DFT results

Q: What does TASK give for an O vacancy with 2 N in place of 2 O beside it near the interface of amorphous Al2O3 on bixbyite In2O3(001) (0.0 Å into the bixbyite In2O3 from interface 1) (remark: one site in one model; includes a wider rearrangement of the stack; the same calculation in HSE06 missed its lab check)?
A: The ε(+4/+3) relative to the valence band maximum of bixbyite In₂O₃ is 2.40 eV.